Simulation summary

Q: What does GW (G0W0@PBE) give for Cu2O [Pn-3m] (+0.75% biaxial strain in the (001) plane)?
A: The calculated lowest direct band-gap energy E_dir is 1.111 eV.
Experimentally, unstrained Cu2O (Pn-3m) has a band gap of 2.16 eV.